Computed values

## TiV2W in Immm, -2% biaxial strain in the (100) plane
HSE12s results
calculated bandgap energy: 0.00 eV